First-principles data

Compound	Space group	System	Method	Remark	Change in relaxed cleavage energy per aluminum atom (energy of segregation from the crystal to the cleaved surface, negative means embrittlement) [eV]	Relative change in relaxed W_sep vs. the pure crystal [%]	Griffith work of fracture after relaxation (both fracture surfaces together) [J/m²]
NiAl	Pm-3m	cleavage through a sheet of Al on Ni sites in the (110) plane, 2.16 Al per nm² or 1 per 4 primitive cells of the plane, neutral cell, cut between atomic planes 2.02 Å apart, with Ni and Al outermost on both sides	r²SCAN	not checked against measurements	-1.25	-12.2	3.12